## calcium titanium oxide (Ca2Ti7O16) (R-3, #148)
r2SCAN results
static k value: 63.0

## ZnGaAsS (R3m, #160)
r2SCAN results
maximum longitudinal piezoelectric coefficient e_33*: 0.15 C/m²
highest longitudinal piezoelectric charge constant d: 1.3 pC/N
largest shear component of the piezoelectric strain tensor: 2.1 pC/N
magnitude of the hydrostatic piezoelectric coefficient d_h: 0.8 pC/N
largest longitudinal open-circuit electric field per unit uniaxial stress: 12.8 mV m/N
maximum thickness-mode electromechanical coupling coefficient k_t²: 0.2 %

## copper beryllium gallium selenide (CuBe2GaSe4) (I-42m, #121), temp. 600 K
r2SCAN results
a-axis phonon thermal conductivity κ_ph: 7.8 W m-1 K-1
lattice thermal conductivity κ_l in the b direction: 7.8 W m-1 K-1
lattice thermal conductivity along [001]: 6.6 W m-1 K-1

## weberite-type Sm3TaO7 (C222_1, #20)
r2SCAN results
electron Fröhlich coupling constant: 3.31
electron polaron binding energy: 241 meV
valence-band Fröhlich constant: 3.98
stabilisation energy of the hole polaron: 294 meV
hole-polaron mass m_pol: 6.1 m₀
mean longitudinal optical phonon energy: 70 meV

## Ba2SiO2S2 (P21/m)
r2SCAN results
remark: without LO-TO splitting
highest Γ-point phonon frequency: 910 cm⁻¹

## strontium manganese niobium oxide (Sr2MnNbO6) (C2/m, #12)
r2SCAN+U results
remark: has imaginary modes; without LO-TO splitting
highest Γ-point phonon frequency: 824 cm⁻¹

## Sr2Co(SeO3)3 (P-1, #2), temp. 300 K
r2SCAN+U results
lattice component of thermal conductivity (κ_l): 1.3 W m-1 K-1
monoisotopic lattice thermal conductivity: 1.3 W m-1 K-1
κ_ph with boundary scattering for 100 nm grains: 1.1 W m-1 K-1
phonon thermal diffusivity: 0.62 mm²/s
constant-volume heat capacity: 2.15 MJ/(m³ K)
specific-heat-weighted anharmonic phonon linewidth in percent of frequency: 4.0

## Li2EuSiO4 (P3121)
PBEsol+U results
largest thickness-shear coupling k²: 0.7 %
largest effective transverse piezoelectric coefficient of a clamped film: 0.23 C/m²
highest figure of merit for piezoelectric energy harvesting: 0.68 GPa

## AgCu2AsTe4 (I-42m, #121)
r2SCAN+rVV10 results
Ag c-axis RMS displacement at 298 K: 0.150 angstrom
u_rms,⊥c(Ag, 298 K): 0.160 angstrom
Cu c-axis RMS displacement at 298 K: 0.150 angstrom
u_rms,⊥c(Cu, 298 K): 0.146 angstrom
As c-axis RMS displacement at 298 K: 0.108 angstrom
u_rms,⊥c(As, 298 K): 0.114 angstrom

## SrAuIn3 intermetallic (I4mm, #107)
PBEsol+SOC results
energy below which phonons contribute half of the electrical resistivity at 77 K: 6.7 meV

## TeF4 (P2_12_12_1, #19), mobile holes (h⁺)
r2SCAN+SOC results
S (900 K, doping 1e+18 cm⁻³): 786 μV/K
S (900 K, doping 1e+19 cm⁻³): 588 μV/K
S (900 K, doping 1e+20 cm⁻³): 390 μV/K
S (900 K, doping 1e+21 cm⁻³): 195 μV/K

## strontium gold phosphide (Sr2AuP) (P2_1/m, #11), CB electrons
HSE06+SOC results
S (300 K, doping 1e+18 cm⁻³): -466 μV/K
S (300 K, doping 1e+19 cm⁻³): -270 μV/K
S (300 K, doping 1e+20 cm⁻³): -95 μV/K
S (300 K, doping 1e+21 cm⁻³): -43 μV/K